First-principles data

an isolated pair of neutral As and Ta atoms, lowest electronic state found, relative to the separate atoms; scalar-relativistic MP2 (remark: not checked against measurements; lacks spin-orbit coupling, which matters here); E_int at R = 1.6 Å 9.470 eV; E_int at R = 1.8 Å 0.241 eV; E_int at R = 2 Å -3.342 eV; E_int at R = 2.2 Å -3.816 eV
La + Os system (two neutral atoms in free space), zero of energy at infinitely separated atoms, lowest electronic state obtained; scalar-relativistic Hartree-Fock (remark: not checked against measurements; lacks spin-orbit coupling, which matters here); E_int at R = 1.8 Å 5.326 eV; E_int at R = 2 Å 1.380 eV
Rh + Ir system (two neutral atoms in free space), zero of energy at infinitely separated atoms, lowest electronic state obtained; scalar-relativistic PBE0 (remark: not checked against measurements); E_int at R = 0.4 Å 7800.3 eV; E_int at R = 0.45 Å 5402.6 eV; E_int at R = 0.5 Å 3832.5 eV; E_int at R = 0.6 Å 2080.0 eV; E_int at R = 0.7 Å 1192.7 eV; E_int at R = 0.8 Å 692.8 eV
La + Lu system (two neutral atoms in free space), zero of energy at infinitely separated atoms, lowest electronic state obtained; scalar-relativistic Hartree-Fock (remark: not checked against measurements); E_int at R = 0.9 Å 476.7 eV; E_int at R = 1 Å 306.4 eV; E_int at R = 1.1 Å 200.3 eV; E_int at R = 1.2 Å 133.8 eV; E_int at R = 1.3 Å 90.20 eV; E_int at R = 1.4 Å 61.56 eV
Na + Y system (two neutral atoms in free space), zero of energy at infinitely separated atoms, lowest electronic state obtained; scalar-relativistic r²SCAN (remark: not checked against measurements); E_int at R = 3 Å -0.211 eV
Be + Rb system (two neutral atoms in free space), zero of energy at infinitely separated atoms, lowest electronic state obtained; scalar-relativistic r²SCAN (remark: not checked against measurements); E_int at R = 0.35 Å 932.9 eV; E_int at R = 0.4 Å 674.8 eV; E_int at R = 0.45 Å 494.5 eV; E_int at R = 0.5 Å 369.3 eV; E_int at R = 0.6 Å 219.3 eV; E_int at R = 0.7 Å 140.5 eV
Cu + Kr system (two neutral atoms in free space), zero of energy at infinitely separated atoms, lowest electronic state obtained; scalar-relativistic Hartree-Fock (remark: not checked against measurements); E_int at R = 2 Å 2.331 eV; E_int at R = 2.2 Å 1.401 eV; E_int at R = 2.4 Å 0.950 eV; E_int at R = 2.6 Å 0.707 eV
Be + Ar system (two neutral atoms in free space), zero of energy at infinitely separated atoms, lowest electronic state obtained; scalar-relativistic MP2 (remark: not checked against measurements); E_int at R = 0.07 Å 9334.1 eV; E_int at R = 0.1 Å 5550.0 eV; E_int at R = 0.125 Å 3916.9 eV; E_int at R = 0.15 Å 2912.5 eV; E_int at R = 0.2 Å 1787.0 eV; E_int at R = 0.25 Å 1182.3 eV
Mn + Pb system (two neutral atoms in free space), zero of energy at infinitely separated atoms, lowest electronic state obtained; scalar-relativistic Hartree-Fock (remark: not checked against measurements); E_int at R = 0.35 Å 7437.0 eV; E_int at R = 0.4 Å 5075.2 eV; E_int at R = 0.45 Å 3591.3 eV; E_int at R = 0.5 Å 2609.4 eV; E_int at R = 0.6 Å 1420.1 eV; E_int at R = 0.7 Å 800.9 eV
Rh + Ta system (two neutral atoms in free space), zero of energy at infinitely separated atoms, lowest electronic state obtained; scalar-relativistic Hartree-Fock (remark: not checked against measurements); E_int at R = 0.35 Å 10890.3 eV; E_int at R = 0.4 Å 7442.1 eV; E_int at R = 0.45 Å 5167.0 eV; E_int at R = 0.5 Å 3629.0 eV; E_int at R = 0.6 Å 1930.9 eV; E_int at R = 0.7 Å 1098.1 eV
an isolated pair of neutral Ne and Mg atoms, lowest electronic state found, relative to the separate atoms; scalar-relativistic r²SCAN (remark: not checked against measurements); E_int at R = 2.4 Å 0.319 eV; E_int at R = 2.6 Å 0.207 eV; E_int at R = 2.8 Å 0.129 eV; E_int at R = 3 Å 0.076 eV; E_int at R = 3.25 Å 0.036 eV
P + Pt system (two neutral atoms in free space), zero of energy at infinitely separated atoms, lowest electronic state obtained; scalar-relativistic LDA (remark: not checked against measurements; lacks spin-orbit coupling, which matters here); E_int at R = 1 Å 120.6 eV; E_int at R = 1.1 Å 72.88 eV; E_int at R = 1.2 Å 42.79 eV; E_int at R = 1.3 Å 23.96 eV; E_int at R = 1.4 Å 12.04 eV; E_int at R = 1.5 Å 4.496 eV